Computed values

Compound & Space group & System & Theory & Remark & Result \\
\hline
Cs₃ClBr₂ & P3̄m1 & - & TM & - & formation energy from the elements -2.00 eV atom⁻¹ \\
NaLiTe & P6̄2m & - & MACE-MPA-0 (machine-learned potential) & - & VRH shear modulus G 18.28 GPa; E_VRH 43.99 GPa; single-crystal elastic constant C11 50.00 GPa; single-crystal elastic constant C12 12.05 GPa; single-crystal elastic constant C13 11.93 GPa; single-crystal elastic constant C33 50.71 GPa \\
Cu₂ZnSiS₂Se₂ & Fmm2 & (001) biaxial strain, ε = -1% & HSE06 & - & distance from Zn to its farthest first-shell neighbor 2.453 Å; εzz (z normal to the (001) plane) 1.152 % \\
Ti₂MnFePt₄ & Cmmm & - & r2SCAN & - & atomic volume 14.7 Å3/atom \\
RuCo₂Ag & P3m1 & - & PBEsol+SOC & - & total magnetic moment per atom 0.76 μB/atom \\
SrPb₅S₆ & C2/m & external pressure of 1.5 GPa & PBEsol & - & atomic volume 25.3 Å3/atom \\
SrCa₂Ag & P4mm & - & PBEsol & without LO-TO splitting & top zone-centre optical mode 158 cm-1 \\
Cs₂Pb₂BrCl₅ & Cm & - & HSE06 & - & calculated lowest direct band-gap energy E_dir 4.141 eV \\
Hg₃Be₂Se₅ & R3m & - & r2SCAN & - & atomic volume 24.3 Å3/atom \\
CrPd₄Au & Pmmm & - & v2-sregTM & - & total magnetic moment per atom 0.52 μB/atom \\
Ge5SnS5Te & P3m1 & -1.2% biaxial strain in the (0001) plane & rVV10 & - & strain energy per atom 1.016 meV per atom; half-trace of the in-plane stress tensor (compression negative) -0.563 GPa \\
NaBeN & Cmce & - & PBEsol & - & bulk modulus B 78 GPa \\
In₄P₂AsSb & P3m1 & external pressure of 4 GPa & vdW-DF2 & - & atomic volume 29.6 Å3/atom \\
Rh5Pt & P4/mmm & - & HSEsol & - & atomic volume 13.5 Å3/atom \\
CsH₂P & Amm2 & - & PBEsol & - & total (electronic + ionic) dielectric constant 9.9 \\
LiZn₂ScSe₄ & I4̄2m & - & r2SCAN & - & me* 0.61 mₑ \\
Sc₄Se₃STe₂ & C2 & (010) biaxial strain, ε = +1% & r2SCAN & - & lowest Γ-point phonon frequency excluding acoustic modes (imaginary reported as negative) 32.82 cm-1; relative permittivity εr (electronic contribution, averaged over directions) 9.258; mean long-wavelength refractive index 3.043 \\
WRuNi₂ & I4/mmm & - & PBEsol & - & atomic volume 12.4 Å3/atom \\
In₂CF₂ & P3̄m1 & - & r2SCAN+SOC & - & atomic volume 13.1 Å3/atom \\
RuCu₅ & Cmmm & - & PBEsol & - & bulk modulus B 190 GPa \\
Mg3Cd3HfO8 & C2/m & - & WC & - & calculated VBM–CBM gap 0.99 eV \\
Sr3Ga2SnSi & Imm2 & +2.25% shear strain between [001] and [100] & PET-OMAD-S (machine-learned potential) & - & strain energy per atom 1.154 meV per atom; τ 0.567 GPa \\
Ga₄AlBN₆ & R3 & -1% [0001] uniaxial strain & r2SCAN & without LO-TO splitting & top zone-centre optical mode 813 cm-1 \\
VCo3 & Pm-3m & - & PBEsol & - & density of electronic states g(E) within roughly 0.2 eV on either side of the Fermi level 0.850 states/eV per atom; average vF 2.802 10⁵ m/s \\
AgInSn₂ & P4/mmm & - & HSE06 & without LO-TO splitting & top zone-centre optical mode 104 cm-1 \\
CuRh₃ & I4/mmm & - & WC & - & density of electronic states g(E) within roughly 0.2 eV on either side of the Fermi level 1.195 states/eV per atom; average vF 3.107 10⁵ m/s \\
K2AgPO4 & I-42m & - & PBEsol+D3(BJ) & - & calculated VBM–CBM gap 1.65 eV \\
Rb₂NiBr₅ & I4mm & using the Cs₂NiBr₅ cell parameters & LDA & - & maximum local spin moment 0.604 μB \\
MgY2HfO6 & R-3 & on the lattice of MgLa2HfO6 & PBEsol & - & lowest Γ-point phonon frequency excluding acoustic modes (imaginary reported as negative) 123.5 cm-1 \\
Sc₄HfRu & P4/mmm & - & PET-MAD-S 1.6 (machine-learned potential) & - & bulk modulus B 63 GPa \\
TaIr₂Cu & I4/mmm & - & revTPSS & - & density of electronic states g(E) within roughly 0.2 eV on either side of the Fermi level 0.516 states/eV per atom; average vF 5.365 10⁵ m/s \\
InP & P6₃/mmc & external pressure of 2 GPa & PBEsol & - & lowest Γ-point phonon frequency excluding acoustic modes (imaginary reported as negative) 77.70 cm-1 \\